r²SCAN predicts that an O atom (bonded to 2 In and 1 Ga; 2.52 Å from the defect) at an O vacancy holding one H (charge +1; as H on metal; the missing O was bonded to 2 Ga and 1 Zn; nearest metals Ga at 1.8 Å, Zn at 1.9 Å, Ga at 2.6 Å, Ga at 2.7 Å and Ga at 3.7 Å) in amorphous oxide with a metal composition of In:Ga:Zn = 2:1:1 (remark: such values missed their lab check; a learned potential made the glass) has a quadrupole coupling C_Q of ¹⁷O of 5.35 MHz and a field-gradient asymmetry η of 0.62. LAK on r2SCAN geometries predicts that an O atom (bonded to 2 In, 1 Ga and 1 Zn; 2.81 Å from the defect) at interstitial H (charge -1; as H on metal; nearest metals Ga at 1.6 Å, In at 2.9 Å, Zn at 2.9 Å, In at 3.1 Å and Zn at 3.1 Å) in amorphous InGaZnO₄ with a low mass density of 4.75 g cm⁻³ (remark: such values missed their lab check; a learned potential made the glass; the structure isn't a minimum in HSE06; usually not the lowest form at this charge; includes a lasting rearrangement of the glass; the sign means little, as η is near 1) has a quadrupole coupling C_Q of ¹⁷O of -2.66 MHz. HSE06 on r2SCAN geometries predicts that an O atom (bonded to 3 In and 1 Zn at 1.98 to 2.28 Å) in amorphous oxide with a metal composition of In:Ga:Zn = 5:1:6 (melt-quench model no. 3, without defects) (remark: such values missed their lab check; a learned potential made the glass) has a quadrupole coupling C_Q of ¹⁷O of 3.15 MHz. r²SCAN gives an O atom (bonded to 2 In and 1 Ga at 1.80 to 2.24 Å) in amorphous oxide with a metal composition of In:Ga:Zn = 4:2:3 (melt-quench model no. 3, without defects) (remark: such values missed their lab check; a learned potential made the glass) a quadrupole coupling C_Q of ¹⁷O of 4.92 MHz and a field-gradient asymmetry η of 0.41.